compound, space group, case, method, remark, result
Pb4SnS5, C2/m, "(100) surface, 12.0 Å film", WC, doubtful: it includes the strain energy of another functional's geometry, surface energy per unit area 0.61 J/m²
Ru3PtGa4, #166, "neutral vacant Pt site (Va_Pt), 32-atom host supercell", r²SCAN+SOC, -, D(E) averaged from about 0.4 eV below to about 0.4 eV above EF 0.388 states/eV per atom
scheelite-type yttrium orthovanadate, #88, "S on the O site (S_O), site fraction 1/16", HSE06 hybrid DFT, -, unit-cell edge length a 5.090 Å; cell parameter along the c axis 11.42 Å; average distance from the impurity site to its closest neighbour 2.133 Å; relative change in volume per atom 4.918 %
WMo4S8Se2, #8, "P on the S site (P_S) (site 4 of 8), site fraction 1/24", HSE06 hybrid DFT, doubtful: it includes the strain energy of another functional's geometry, substitution energy 1.69 eV
FeAs4, #12, "Se on the As site (Se_As) (next to 3 As and 1 Fe), site fraction 1/24", DFT (PBEsol), -, D(E) averaged from about 0.4 eV below to about 0.4 eV above EF 0.287 states/eV per atom
Ti2Pd2Sn, #166, "(10-11) slab, film thickness 3.7 Å", MACE-MPA-0 (machine-learned potential), -, surface energy per unit area 1.48 J/m²
Pt4Ni8Al11Ga, I4/mmm, -, DFT (PBEsol), -, D(E) averaged from about 0.4 eV below to about 0.4 eV above EF 0.405 states/eV per atom
TiV2C2, #71, -, MACE-MPA-0 (machine-learned potential), -, polycrystalline shear modulus in the Voigt-Reuss-Hill approximation 124.4 GPa; polycrystalline Young's modulus (Hill) 308.2 GPa; Poisson's ratio (Voigt–Reuss–Hill average) 0.239; longitudinal sound velocity vl (polycrystalline) 8.359 km s⁻¹; transverse elastic wave velocity in the polycrystal 4.895 km s⁻¹; ΘD (elastic) 724.0 K
Ca4Ta4SO13, #1, close dopant pair, r²SCAN+rVV10, doubtful: it includes the strain energy of another functional's geometry, defect–defect interaction energy (negative if attractive) -0.545 eV
Na2ScSbTe4, P2/m, "neutral Na vacancy (site 1 of 2), 32-atom cell, from the pure elements", BLYP, doubtful: it includes the strain energy of another functional's geometry, formation enthalpy 1.82 eV
La5ZnPb3, #193, "neutral Pb antisite on the Zn site (Pb_Zn), 36-site supercell, all Δμ = 0 relative to the elemental phases", SG4, doubtful: it includes the strain energy of another functional's geometry, formation enthalpy -0.85 eV
γ-tellurium dioxide, -, "(100) slab, film thickness 8.6 Å", HSE06 hybrid DFT, -, mean NN distance 1.858 Å; vertical distance between the film's topmost and bottommost nuclei 9.831 Å; minimum distance between any two atoms 1.781 Å
Ta3Ir, Pm-3n, "Ti substituting for Ta, 1 in 24", r2SCAN meta-GGA, -, unit-cell edge length a 5.139 Å; ⟨d⟩ from the doped site to its 14 NNs 2.977 Å; relative change in volume per atom -0.367 %
LiNaPb2Br4Cl2, P1, -, r2SCAN meta-GGA, -, calculated energy band gap 3.68 eV
PdAg4Sn, #12, -, SevenNet-0 (machine-learned potential), -, ΔEf -0.11 eV per atom
ScCu4In3O8, P2/m, "S substituting for O (site 2 of 4), 1 in 16", r2SCAN meta-GGA, -, unit-cell edge length a 5.728 Å; b-axis length 3.321 Å; cell parameter along the c axis 11.52 Å; average distance from the impurity site to its closest neighbour 2.117 Å; relative change in volume per atom 1.634 %
LaY5As6, #12, "(010) slab, film thickness 6.2 Å", HISS, -, calculated energy band gap 0.00 eV
SrRuSn3, #107, -, r2SCAN meta-GGA, doubtful: a reported test of magnetic order or of stability may not show what is said of it, D(E) averaged from about 0.4 eV below to about 0.4 eV above EF 0.604 states/eV per atom
MgZrCo4, #216, -, PBEsol+DMFT, -, largest paramagnetic-state d-shell local moment at long times 0.401 μ_B; largest unscreened (instantaneous) d-shell local moment 1.486 μ_B
Pt4Bi3SbSe4, #8, -, DFT-LDA, doubtful: it includes the strain energy of another functional's geometry, ΔEf -0.27 eV per atom
MnNi3Ga, #15, "(110) slab, film thickness 7.8 Å", SOGGA, -, net spin moment 0.79 μB/atom
MgPdF6, #148, "(10-10) slab, film thickness 4.3 Å", r2SCAN meta-GGA, -, CBM depth below vacuum 8.09 eV
Ba4Sr4CuAg3Sb4, P-43m, -, r²SCAN+rVV10, -, hole eff. mass (directional harmonic avg.) 0.140 m_0
Nb3W4, #166, "(10-11) slab, film thickness 7.7 Å", r2SCAN meta-GGA, -, surface energy per unit area 3.56 J/m²
ZrSnS4, P21, "(100) surface, 6.2 Å film", r2SCAN meta-GGA, -, surface energy per unit area 0.20 J/m²
Pb3Sn2HgTe6, P-1, "Bi substituting for Te (next to 3 Pb and 3 Sn), 1 in 18", DFT (PBEsol), -, unit-cell edge length a 4.462 Å; b-axis length 8.889 Å; cell parameter along the c axis 10.02 Å; ⟨d⟩ from the doped site to its 6 NNs 3.151 Å; relative change in volume per atom -0.263 %
Li2AgAsS4, #121, -, PET-MAD-S 1.6 (machine-learned potential), -, polycrystalline shear modulus in the Voigt-Reuss-Hill approximation 14.52 GPa; polycrystalline Young's modulus (Hill) 38.80 GPa; elastic constant C11 54.79 GPa; elastic constant C12 38.95 GPa; elastic constant C13 32.18 GPa; elastic constant C33 44.22 GPa
GeSbTe3, -, sheet, DFT (PBEsol), doubtful, E_vac − EF 4.83 eV
FeGa2Al6, -, "(10-10) film, about 12 Å thick (on the ordered crystal's own axes)", r2SCAN meta-GGA, -, net spin moment 0.14 μB/atom
FrCrSe2, #166, -, r2SCAN meta-GGA, -, unit-cell edge length a 3.924 Å; cell parameter along the c axis 24.52 Å; density 6.595 g cm⁻³; mean NN distance 2.857 Å; minimum distance between any two atoms 2.613 Å
Ir2Si, Pnma, "(010) surface, 8.0 Å film", r2SCAN meta-GGA, -, E_vac − EF 5.09 eV
zinc silicate-V, #74, "Nb on the Si site (Nb_Si), site fraction 1/4", DFT-LDA, "doubtful: the moment doesn't fit the electron count, so bands are partly filled on this k-mesh", net spin magnetisation per cell 0.774 μ_B; highest spin moment of any atom 0.477 μ_B